* dimerized (100) face of Si0.5Ge0.5, each dimer carrying OH on its silicon atom and H on its germanium atom, with the OH groups zigzagging from side to side along the row, N atom (in C11H24N3Zr; bonded to H, 2 C and Zr) of reacted ZrCp(NMe2)3 (turned into C11H24N3Zr (with H from the slab, on O)), θ = 0.82 nm⁻²: r2SCAN ΔSCF on r2SCAN+rVV10 geometries (remark: not checked against measurements; one random arrangement of the alloy; other products may be lower) N 1s core-level shift (CLS) vs. gas-phase CpZr(NMe2)3 N bonded to 2 C and Zr, mean of 3 alike atoms 1.66 eV, initial-state part of the N 1s shift (relative to N bonded to 2 C and Zr in gaseous ZrCp(NMe2)3, a mean over 3 such atoms) 2.13 eV, final-state (screening) part of the N 1s shift (relative to N bonded to 2 C and Zr in gaseous ZrCp(NMe2)3, a mean over 3 such atoms) -0.47 eV
* lone Zn adatom on otherwise adsorbate-free α-Al2O3(0001): transition-state theory on rev-vdW-DF2 with r2SCAN+rVV10's prefactor (remark: the same calculation in r2SCAN+rVV10 missed its lab check on barriers) single-path hopping rate in the most favorable direction at 25 °C 3.2e+10 s⁻¹, single-path hopping rate in the most favorable direction at 100 °C 8.1e+10 s⁻¹
* HfO2 (Pca21), N on the O site (NO), at the O site with 3 Hf neighbors (average distance 2.10 Å), spin moment 1 μB in the +2 charge state and 0 μB in the +1 charge state, with the +2 charge state in a metastable structure: DFT (r2SCAN) (remark: this method missed its lab check) E(+2/+1) - E_VBM 0.77 eV, E_CBM - E(+2/+1) 4.17 eV
* hydrogenated amorphous silicon, with 10% H (modelled as H12Si108), one Xe atom: transition-state theory on rev-vdW-DF2 on r2SCAN+rVV10 geometries (remark: not checked against measurements; a learned potential made the glass; uncertain by an order of magnitude or more; a real film may be far more permeable; in some cells what the saddle joins is unconfirmed, or the barrier is only a lower bound for its path, or another electronic state may be lower, or a lower path may be missing, or one of the path's saddles is unconfirmed, so the barrier may be too low) log10 permeability in mol/(m s Pa) at 25 °C (dilute-gas limit, median of 5 cells) -111.7, log10 permeability in mol/(m s Pa) at 200 °C (dilute-gas limit, median of 5 cells) -75.8, log10 permeability in mol/(m s Pa) at 400 °C (dilute-gas limit, median of 5 cells) -57.7
* β-Si3N4(0001) (NH2: 6.0 nm⁻², NH: 6.0 nm⁻²), band of the N-H stretch of hydrogen-bonded NH bonded to two Si (the lower in wavenumber of 2 such; one mode per cell) at the reacting site before the step N-H* + N-Hf(NH2)3* → (N)2Hf(NH2)2* + NH3 (earlier: HfCl4 binds at N-H and loses Cl as HCl, then NH3 replaces the grafted group's Cl with NH2, releasing HCl (three times)), cell area 1.5 nm²: DFT-PBEsol (remark: not checked against measurements) absolute IR intensity A per cell (E-field perpendicular to the surface) 51 km/mol
* shorted thin-film capacitor of wurtzite-structured Ga0.67Sc0.33N(0001) with C-terminated TiC(111) as top and bottom electrodes, single-domain film of 8 cation layers, zigzag-chain ordering of the minority cation, NaCl-type TiC coherently strained to the film: RPBE on r2SCAN+rVV10 geometries (remark: not checked against measurements; the electrode is strained by up to 6.3%; an electrode reconstructed; an interface reacted) out-of-plane electric field in the film (negative when opposite to the polarization) 0.8 MV/cm
* wurtzite AlN (P63mc), B on Al's site next to interstitial N, charge +1, spin 1, about Cs symmetry, nucleus: Al with 4 N at 1.84 to 1.89 Å, 2.66 Å from the atom with the most spin, mean of 2 alike: r2SCAN on HSE06 geometries (remark: the ground state is unsure) ²⁷Al nuclear quadrupole coupling constant (NQCC) 11.7 MHz, Voronoi spin population of the atom 0.028 electrons
* SiO2 (amorphous, surface OH: 4.1 nm⁻²), band of the Hf-N stretch of N bonded to two C and Hf (mixed with the rock of CH3 bonded to C; the higher in wavenumber of 2 such; one mode per cell) at the reacting site before the step O-H* + O-Hf(NEtMe)3* → (O)2Hf(NEtMe)2* + HNEtMe (earlier: Hf(NEtMe)4 binds at O-H and loses NEtMe as HNEtMe), cell area 1.5 nm²: r2SCAN+rVV10 (remark: such values missed their lab check in r2SCAN+rVV10; one small patch, and a learned potential made the glass) harmonic vibrational wavenumber ν̃ 584 1/cm, harmonic frequency of the deuterated isotopologue (D replacing H) 507 1/cm
* a-InGaZnO4 at a low density of 4.75 g/cm³, O atom (neighbours Zn at 1.82 Å (which has 3 O), In at 2.10 Å (5 O), In at 2.23 Å (5 O); 3.91 Å from the defect) at an O vacancy (charge 0; the missing O was bonded to 3 In and 1 Ga; nearest metals In at 2.0 Å, Ga at 2.0 Å, In at 2.2 Å, In at 2.5 Å and Zn at 3.5 Å), broadening of 1 eV, energy axis shifted so the ZnO peak matches experiment: r2SCAN with a full core hole (remark: not checked against measurements; a learned potential made the glass) cross section at the 1st of 5 maxima in the O K-edge NEXAFS spectrum 0.74 Mb, σ_abs at O K-edge peak 2 of 5 0.70 Mb, peak absorption cross section σ_peak at the oxygen K edge (3rd peak out of 5) 0.61 Mb, absolute height of the 4th of 5 oxygen K-edge XAS peaks 0.44 Mb, absolute height of the 5th of 5 oxygen K-edge XAS peaks 0.48 Mb
* clean (001) face of TiSi2 in the C54 structure, surface Ti atom (bonded to 7 Si, and to O of the adsorbate; 0.1 Å below the adsorbate-free surface's top heavy atom) beside reacted W(CO)6 (split into C6O5W (on Si and Ti) and O (on Si and Ti)), θ = 0.64 nm⁻²: r2SCAN ΔSCF on r2SCAN+rVV10 geometries (remark: its lab check passed, but had no case like this; the thin slab distorts; the surface is metastable, as it has a lower form; other products may be lower) Ti 2p3/2 binding energy shift relative to the substrate peak 0.47 eV, initial-state contribution to the Ti 2p3/2 core-level shift relative to the substrate peak 0.80 eV, final-state term of ΔEB(Ti 2p3/2) relative to the substrate peak -0.33 eV
* HfZrO4 (Pc), N on O's site, on the O site with 2 Hf + 2 Zr neighbours at a mean 2.19 Å, net spin 0 μB at charge +7 and 1 μB at charge +6, in a metastable form at charge +6: HISS (remark: it has rearranged away from the named sites; one charge is never the lowest (negative U); an unsure charge correction; a lower structure may be missing; the host also self-traps holes; such barriers missed their lab check, and real ones can be far lower) ΔEb for hole capture, q = +6 (classical, from potential energy curves along the configuration coordinate) 2.14 eV, Marcus-theory energy barrier to hole capture, initial charge +6 2.13 eV
* single W adatom on Mo(110) with Ir in a quarter of its top layer: RPBE (remark: the same calculation in r2SCAN+rVV10 missed its lab check on metal adatoms; the added element's arrangement is assumed) adatom adsorption energy, E_ads = E(slab+atom) − E(slab) − E(atom) -6.395 eV
* GaP, N–O defect pair (NP–OP), charge -1, C1 symmetry, local vibrational mode: the 2nd highest of 5: DFT (r2SCAN) (remark: the cell may be too small) proportion of the vibrational mode's kinetic energy localised on the oxygen of the defect 0.86, proportion of the vibrational mode's kinetic energy localised on the nitrogen of the defect 0.05, kinetic energy fraction of the mode localized on a Ga neighbor at 1.93 Å from the defect O 0.04, kinetic energy fraction of the mode localized on a Ga neighbor at 1.95 Å from the defect O 0.03, angle between ⟨110⟩ and the displacement of the defect O atom 6 degrees
* WHCl4 + SiH4 → WH2Cl3 + SiH3Cl (gas-phase ligand exchange): ωB97M-V//ωB97X-D3(BJ) (ωB97X-V for some structures) (remark: not checked against measurements; strong spin-orbit coupling is left out) ΔH‡(298 K) relative to separated reactants on the doublet surface 37.6 kJ mol⁻¹
* O vacancy with added N near the amorphous SiO2/amorphous InGaZnO4 interface, 1.2 Å into the a-InGaZnO4 from interface 2: TASK (remark: one site in one model; shallow levels aren't counted; the defect moves or rebonds away from this site; includes a wider rearrangement of the stack; a more oxidized form may be more stable; a charge that is stable in HSE06 wasn't tried in r2SCAN) most stable defect charge state with the Fermi energy at the amorphous InGaZnO4 valence-band edge 5 e
* a-In–Ga–Zn–O with cation ratio In:Ga:Zn = 2:1:2, Ga atom (bonded to 4 O; 3.25 Å from the defect) at an O vacancy (charge +2; the missing O was bonded to 1 In and 3 Zn; nearest metals Zn at 1.9 Å, Zn at 2.4 Å, Zn at 2.4 Å, In at 2.6 Å and Zn at 3.1 Å): DFT (r2SCAN) (remark: such values missed their lab check; a learned potential made the glass) ⁷¹Ga quadrupolar coupling constant C_Q 12.2 MHz, EFG asymmetry parameter η 0.46
* a shorted capacitor of polar (Pca21) Hf0.5Zr0.5O2 (001) between RuAl(110) electrodes, 8 cation planes thick, ordered alloy, CsCl-type RuAl strained to fit the film, abrupt single-domain model, polarization counted from cubic fluorite, with 1/2 O added for each outermost cation at its top interface, polarized toward the top interface: RPBE on r2SCAN+rVV10 geometries (remark: not checked against measurements) top-interface CBO shift from the stoichiometric-interface value -0.02 eV
* additional S atom in a-TaN, averaged over cells, excluding ZPE: DFT (r2SCAN) (remark: not checked against measurements; the glass itself settled at a site, which makes this unsure; the glass itself settled at a saddle, which makes this unsure; a most stable site has a host atom moved to another place, and a lower one may have been missed; one hop may have a higher saddle; leaves out a cell with no converged saddle; for H in metallic glasses such barriers are mostly above the measured ones; a learned potential made the glass) activation energy for diffusion 5.06 eV
* amorphous Si2N2O with 1.7 NH2, 3.4 OH and 3.4 NH per nm², etch step (*N)(*O)2SiF + HF(g) + HF(g) → (*N)(*O)SiF2 + *OH + HF(g) (HF breaking the Si-O back bond, with a second HF as the proton's relay), at the Si that starts bonded to F at 1.59, O at 1.62, O at 1.62 and N at 1.70 Å, whose 1.62 Å bond breaks, 1.18 nm² cell: r2SCAN+rVV10 (remark: one patch of a glass that a learned potential made; one site of one small amorphous model; the surface is metastable, as it has a lower form) slab HOMO energy vs. vacuum before the reaction step -6.01 eV, E_LUMO (slab, before reaction, vs. vacuum) -1.52 eV, change in surface-normal dipole per cell at the TS vs. the pre-reaction surface (outward positive) -0.23 e Å, partial atomic charge (Hirshfeld) of the reacting O in the transition structure -0.17 e
* MgZn7Se8 (F-43m), B on the Se site (BSe), ordered alloy, 16e site, CN = 4 (Zn), mean bond 2.47 Å: DFT (r2SCAN) shortest B–Se separation, defect charge +3 2.00 angstrom, magnitude of the B displacement from its lattice site for defect charge +3 2.46 angstrom, shortest B–Zn separation, defect charge 0 2.04 angstrom, magnitude of the B displacement from its lattice site for defect charge 0 0.54 angstrom, shortest B–Zn separation, defect charge -2 2.04 angstrom, magnitude of the B displacement from its lattice site for defect charge -2 0.03 angstrom
* B–O hydrolysis assisted by H3PO4(aq) in borosilicate glass modeled as the BF2–OSi(OH)3 cluster, plus 3 explicit H2O, etchant conc. 1 M, proceeding associatively: ωB97M-V/C-PCM//B3LYP-D4 (remark: this method missed its lab check) ΔG for forming the first intermediate, an adduct, from the separate reactants at 25 °C -28.5 kJ mol⁻¹
* *CHCOH → *CHCO + *H on the Al/Ru-terminated RuAl(110) facet: optB88-vdW//rev-vdW-DF2 (remark: not checked against measurements) reaction energy relative to isolated adsorbed species, without coadsorbate interactions -0.39 eV
* Si-doped AlSb (F-43m, 2.7×10²⁰ cm⁻³, 1.56% of Sb sites substituted), periodic doping, neutral charge state, lattice vectors held at pristine r2SCAN+rVV10 values, SOC off: DFT (r2SCAN) (remark: not checked against measurements) Fermi level position below the valence band maximum of the undoped host at the same hole concentration with a jellium background 0.110 eV
* Ge, substitutional Te impurity (TeGe), q = +1, S = 1/2, n_def = 1 × 10²⁰ cm⁻³, no scattering by free electrons or holes: r2SCAN + T-matrix and Boltzmann transport (remark: this method missed its lab check on dopants that give free carriers; leaves out scattering by the defect's spin or reorientation; sensitive to a small gap between the defect's levels) average phonon-defect scattering rate at 0.5 THz 0.056 ns⁻¹, average phonon-defect scattering rate at 1 THz 1.1 ns⁻¹, average phonon-defect scattering rate at 1.5 THz 14 ns⁻¹, average phonon-defect scattering rate at 2 THz 74 ns⁻¹, average phonon-defect scattering rate at 3 THz 36 ns⁻¹, average phonon-defect scattering rate at 4 THz 24 ns⁻¹
* WCl5 on pristine hexagonal wurtzite ZnO(10-10), not dissociated, surface concentration 0.75E14 cm-2: r2SCAN+rVV10 (remark: a bond of the surface opens) surface preparation energy (distortion to the adsorption geometry) 4.74 eV, distortion energy of the adsorbate, E_dist,ads 4.59 eV, E_int between the deformed adsorbate and surface -13.10 eV, ΔEc,nl on adsorption (nonlocal dispersion term) -0.68 eV, change in vibrational zero-point energy (ZPE) due to adsorption 0.04 eV, highest-frequency harmonic mode of the adsorbate 391 1/cm
* SnO2 with an amorphous structure, reaction Sn-O + H2 → Sn-H + H-O of one molecule with one Sn-O bond, one bond selected for low TS and product energies, r = 1.93 Å, CN(attacked Sn) = 5 O, CN(leaving O) = 2 Sn, angle at the leaving atom 128°: r2SCAN+rVV10 (remark: barely checked against measurements; a learned potential made the glass; probably about 0.2 eV too low, to judge by coupled cluster on molecules; the search is unsure in glasses with a metal; reducing the cations instead may be far more favourable; the attacked bond doesn't fully break) barrier height ΔE‡ relative to the infinitely separated molecule and glass 0.57 eV, activation barrier ΔE‡ referenced to the molecule's most stable precursor state at the bond 0.22 eV
* bare TiN(100), one impact of a neutral 25 eV Ar atom, incident along the normal, aimed at a point 0.1 Å from the middle of the widest gap between the top atoms, on a line that passes 1.40 Å from N at the top and 1.58 Å from N at the top, slab at 0 K, depths below the host's highest atom, negative above it: r2SCAN molecular dynamics (remark: one trajectory, not a mean) E_kin,slab(t = 1.2 fs) 0.00 eV, E_kin,slab(t = 7.1 fs) 0.00 eV, E_kin,slab(t = 13 fs) 0.00 eV, E_kin,slab(t = 19 fs) 0.05 eV, E_kin,slab(t = 25.5 fs) 0.89 eV, E_kin,slab(t = 32.4 fs) 4.68 eV
* amorphous In-Ga-O with In:Ga = 1:5, O atom (bonded to 3 Ga; 2.87 Å from the defect) at an O vacancy (charge 0; the missing O was bonded to 3 Ga; nearest metals Ga at 1.4 Å, Ga at 1.7 Å, Ga at 2.1 Å, Ga at 3.1 Å and Ga at 3.6 Å): HSE06 on r2SCAN geometries (remark: such values missed their lab check; a learned potential made the glass) oxygen-17 quadrupolar coupling C_Q 5.79 MHz
* hydroxylated m-ZrO2(-111) slab with 4.5 bridge-bonded OH per nm² of surface, C atom (in C5H7O2; bonded to 3 H and C; one of 2 alike) of reacted acetylacetone (enol) (split into C5H7O2 (on Zr) and H (on O)), θ = 0.75 nm⁻²: PBEsol ΔSCF on r2SCAN+rVV10 geometries (remark: not checked against measurements; other products may be lower) core-level shift of C 1s with respect to the C bonded to 3 H and C in gaseous acetylacetone, averaged over 2 such atoms -1.26 eV
* solid C3H6AsN (SMILES C[As](C)C#N), P-1 phase, molecular solid, 2 formula units in each primitive cell: rev-vdW-DF2 As-C bond length (avg.) 1.983 angstrom, shortest intermolecular d(As···N) 3.06 angstrom, shortest intermolecular d(N···H) 2.65 angstrom, minimum intermolecular As–As distance 3.61 angstrom
* gaseous Ru(OMe)3, name: trimethoxoruthenium: binary-encounter-Bethe (BEB) theory on G0W0 levels//ωB97X-D3(BJ) (remark: not checked against measurements) electron-impact total ionization cross section (TICS) at 10 eV 0.503 Å², electron-impact total ionization cross section (TICS) at 12 eV 1.50 Å², electron-impact total ionization cross section (TICS) at 15 eV 3.57 Å², electron-impact total ionization cross section (TICS) at 20 eV 8.00 Å², electron-impact total ionization cross section (TICS) at 30 eV 14.4 Å², electron-impact total ionization cross section (TICS) at 50 eV 19.9 Å²
* bixbyite Y2O3, Al–H defect pair (Al_{Y}–H_{i}), charge 0, spin 1/2, on the Y site with 6 O at a mean 2.28 Å, about C1 symmetry, nucleus: O with 4 Y at 2.23 to 2.31 Å and 1 H at 2.49 Å, 2.49 Å from the atom with the most spin: r2SCAN on HSE06 geometries (remark: this charge is never the stable one) quadrupolar coupling constant χ of oxygen-17 -0.57 MHz, Voronoi spin population of the atom 0.035 electrons